Calculated properties

PBEsol predicts that Si: silicon with 2 B added and 1 Si removed, structure 51343b has an E − E_start of -0.26 eV.
PBEsol gives HfO2: monoclinic HfO2 with 1 N and 1 Si added, and 1 O removed, in charge state +2, structure 81e163 an E − E_start of -1.24 eV.